Q: What does r2SCAN-D4//PBE0-D3(BJ) give for the gas-phase reaction AuMe3(CO) → AuMe3 + CO (remark: this method missed its lab check)?
A: The bond dissociation enthalpy at 298 K is 116.7 kJ/mol.

Q: What does r2SCAN+rVV10//PBE0-D3(BJ) give for the gas-phase reaction Al(CH3CH(CH3)O)Cl2 → AlCl2 + CH3CH(CH3)O (remark: not checked against measurements)?
A: The reaction enthalpy at 298 K is 449.9 kJ/mol.

Task: estimate the LDA result for polar orthorhombic (Pca21) Hf0.5Zr0.5O2 with Gd on 6.25% of the cation sites and compensating vacancies on 1.56% of the O sites ((001) film at +3% biaxial strain, one quasi-random Hf15Zr15Gd2O63 cell, lowest unconstrained path found for polarization reversal in 32 formula units) (remark: not checked against measurements; the path passes a structure below both polar states; its saddle is one of uniform reversal).
Answer: switching barrier 22.8 meV per formula unit

Q: What does rev-vdW-DF2 give for the band of the Mo-O stretch of O bonded to Mo and Si (mixed with the Si-O stretch of O bonded to Mo and Si; one mode per cell) at the reacting site before the step O-MoCl4* + H2O → O-MoCl3(OH)* + HCl (earlier: MoCl5 binds at O-H and loses Cl as HCl) on OH-terminated α-cristobalite SiO<sub>2</sub>(101) with 4.9 single Si-OH groups per nm² (1.6 nm² cell)?
A: The mean length of the stretching bonds is 1.803 Å.

Task: estimate the RPBE + dilute-defect thermodynamics result for an Al vacancy in Cu<sub>2</sub>Al<sub>3</sub> (P-3m1, trigonal) (the 1a Al site) (remark: not checked against measurements; defects are too plentiful for the dilute model).
Answer: effective formation energy at low temperature (stoichiometric crystal) 0.40 eV

Q: What does harmonic transition-state theory on optB88-vdW//rev-vdW-DF2 give for HCOOH(ads) → HCO(ads) + OH(ads) on Cl-covered Mo(110), initial Cl coverage 5.3 atoms nm⁻² (1.12 nm² cell) (remark: the same calculation in rev-vdW-DF2 missed its lab check on clean surfaces' barriers; the layer rearranges into a higher form than its reference, and a lower one may exist; any barrier to entering the layer is left out)?
A: The log10 of the reaction probability per collision from the gas (300 °C, if the layer doesn't block it) is 0.0.

Task: estimate the r²SCAN result for polar Pca2₁ ZrO<sub>2</sub> containing Y on 6.25% of cation sites together with compensating O-site vacancies on 1.56% of O sites ((111) film at -3% biaxial strain, one quasi-random Zr30Y2O63 cell, single domain, axis 1 the long one and 3 along the polarization as counted from fluorite) (remark: not checked against measurements).
Answer: piezoelectric constant e33 -2.40 C/m², piezoelectric constant e31 -0.30 C/m², piezoelectric constant e32 -2.41 C/m², piezoelectric constant e15 0.04 C/m² and piezoelectric constant e24 0.99 C/m²

Task: estimate the scalar-relativistic r2SCAN result for the Na–Ru pair (neutral atoms, isolated) (lowest electronic state found, the interaction energy over the bare nuclei's repulsion) (remark: not checked against measurements).
Answer: screening function (0.5 Å apart) 0.0685, screening function (0.6 Å apart) 0.0453, screening function (0.7 Å apart) 0.0314, screening function (0.8 Å apart) 0.0225, screening function (0.9 Å apart) 0.0164 and screening function (1 Å apart) 0.0119